Computed values

* VAl2O5 (Cmcm), double counting: following, kelvin: 600: r2SCAN+DMFT at 600 K, paramagnetic paramagnet's largest lasting local moment along one axis by DMFT 0.98 μB
* perovskite TiGdO3, double counting: following, kelvin: 600: r2SCAN+DMFT at 600 K, paramagnetic paramagnet's largest lasting local moment along one axis by DMFT 0.90 μB, largest instantaneous local moment along one axis by DMFT 1.31 μB